Computed values

| Formula | Symmetry | Case | Method | Result |
|---|---|---|---|---|
| VTi3O8 | Cm, No. 8 | - | DFT (LDA) | total magnetic moment per atom 0.08 μ_B/atom |
| Mg3Cd2Zn3S8 | Cmm2 | on the lattice of Mg3Cd2Zn3Se8 | DFT-r2SCAN | electron band mass 0.21 m_e |
| rock-salt ScBi | Fm-3m | - | DFT-PBEsol | average DOS within approximately ±0.2 eV of the Fermi level 0.202 states/eV per atom; avg. Fermi velocity vF 6.048 10⁵ m/s |
| TaZrC2 | P4/mmm, No. 123 | - | DFT-PBEsol | incompressibility 289 GPa |